r²SCAN predicts that CuBe (space group Pm-3m) (in tension along [110], other stresses relaxed) (remark: past the first instability in r2SCAN) has a Cu-Be bond length (most elongated bond of this type) under a tensile strain of 22.5% of 2.623 Å and a Cu-Be bond length (most elongated bond of this type) under a tensile strain of 25% of 2.661 Å.